| compound | space group | case | functional | remark | result |
|---|---|---|---|---|---|
| clean Ru(0001) surface | - | bis(ethylcyclopentadienyl)ruthenium adsorbed on a full inhibitor layer of 1,2,4-triazole (bound by triazole → C2H3N3*; 3.8 per nm²), less one molecule per cell,, 1.57 nm² cell | optB88-vdW//r²SCAN+rVV10 | not checked against measurements | E_ads of the molecule (negative = bound) -1.21 eV |
| hydroxylated monoclinic HfO2(-111), with 2.3 terminal OH and 2.3 bridging OH per nm² | - | reaction O-H* + AlMe2(OiPr) → O-AlMe(OiPr)* + CH4 (first ligand exchange), 1.31 nm² cell | HSE06-D3(BJ)//r²SCAN+rVV10 | - | calculated thin-slab band gap including surface states before the reaction 5.93 eV; E_HOMO − E_vac of the slab before the reaction step -7.75 eV; E_LUMO of the slab vs. vacuum (before the step) -1.82 eV; calculated HOMO–LUMO gap of the thin slab at the TS (including surface states) 4.89 eV; calculated HOMO–LUMO gap of the thin slab after reaction (including surface states, any gaseous by-product removed) 5.80 eV; post-reaction HOMO level of the slab relative to E_vac (any gaseous by-product removed) -7.37 eV |
| InGaZnO4 (IGZO) | P2/m, no. 10 | N_{i} defect, Ga and Zn ordered in rows, charge +1, spin 1, about Cs symmetry, nucleus: N with 1 O at 1.24 Å and 2 In at 2.26 Å, part of the defect and with the most spin | DD-PBE0 on HSE06 geometries | this charge is never the stable one | ¹⁴N isotropic hyperfine coupling constant 20.6 MHz; ¹⁴N anisotropic hyperfine constant b (A∥ = a + 2b) -17.3 MHz; CQ(¹⁴N) 1.55 MHz; net unpaired spin inside the atomic Voronoi polyhedron 1.195 electrons |
| heavily molybdenum-doped ZnO (P63mc, 2.78% of the zinc replaced, 1.2×10²¹ dopant atoms/cm³) | - | periodic array of neutral dopants, at the undoped r2SCAN lattice, site symmetry 3m, no spin-orbit coupling | TASK on r²SCAN geometries | not checked against measurements; dopant states pin the Fermi level, so the carrier count is an estimate | calculated average position of the spin-majority impurity-derived gap band with respect to the valence band top 1.30 eV; calculated minimum energy E_min of the impurity-derived majority-spin gap states (vs. VBM) 1.28 eV; calculated highest energy of the dopant-induced gap band in the majority spin channel with respect to the VBM 1.33 eV; fractional occupation of the majority-spin impurity band in the band gap 100 %; Mo site-projected character of the majority-spin impurity band (IB) within the bandgap 70 %; total projected weight on Mo's neighbors of the in-gap impurity states in the majority spin channel 19 % |